formula & space group & case & theory & result \\
\hline
HfGeSb2Te6 & Cm & gap: G0W0, wavelength: 1064, thickness: 500 & r²SCAN+rVV10 with independent particles and G0W0's gap & spread in the absorption edge across light polarizations 0.38 eV; maximum theoretical power conversion efficiency (PCE) of a solar absorber layer 500 nm thick 21.2 %; independent-particle electronic dielectric constant 16.24 \\
Ac₂O₂Te & I4/mmm & temperature: 300, carriers: holes, doping: 19 & r²SCAN's bands with HSE06's correction to the gap (with spin-orbit coupling) & computed E_g (with SOC) 2.64 eV \\
yttrium pentaphosphide (YP₅) & P2₁/m & - & an independent-particle absorption spectrum (r²SCAN, shifted to G0W0's gap) & absorption coefficient at 1064 nm 0.00 per μm; birefringence Δn at 1064 nm 0.219; real refractive index (1064 nm) 3.45; computed absorption onset offset E_onset − E_g 0.62 eV \\
LiGa₂ & Pmma & - & r2SCAN meta-GGA & mean atomic volume 16.8 Å³ per atom \\
CsTlI₂F₄ & R3̄m & - & r2SCAN meta-GGA & computed bandgap energy 2.76 eV \\
fergusonite yttrium orthoniobate & - & gap: G0W0 & the Bethe-Salpeter equation (on r²SCAN's bands, from G0W0's gap) & computed lowest dipole-allowed excitonic transition energy (using the G_0W_0 gap) 5.23 eV \\
CdI2-type zinc dihydroxide & - & - & r2SCAN meta-GGA & hot-electron cooling rate via polar phonon emission 16.279 eV/ps; mean time between polar phonon emissions by a hot electron 4.0 fs; hot-electron effective mass 0.375 mₑ; Pekar factor 1/ε_∞ − 1/ε_0 for hot-carrier cooling 0.1955 \\
LuZnGaC₂ & P3m1 & - & r²SCAN+D4 & heat of formation -0.09 eV atom⁻¹ \\